First-principles data

| formula | system | method | post-reaction HOMO level of the slab relative to E_vac (any gaseous by-product removed) [eV] | energy of the slab's lowest unoccupied state relative to the vacuum level after reaction and removal of any gas-phase product [eV] | outward dipole of the supercell after the reaction and removal of any gaseous by-product, minus that of the pre-reaction surface [e Å] |
|---|---|---|---|---|---|
| α-cristobalite SiO2(101) with 4.9 single silanols per nm² | reaction O-Sn(NMe2)(OH)2* + H2O → O-Sn(OH)3* + HNMe2 (co-reactant's ligand exchange; following O-H* + Sn(NMe2)4 → O-Sn(NMe2)3* + HNMe2 and then O-Sn(NMe2)3* + H2O → O-Sn(NMe2)2(OH)* + HNMe2 and then O-Sn(NMe2)2(OH)* + H2O → O-Sn(NMe2)(OH)2* + HNMe2; the grafted Sn is bonded to one O of the surface), 1.63 nm² cell | r2SCAN+rVV10 | -7.94 | -2.94 | -0.18 |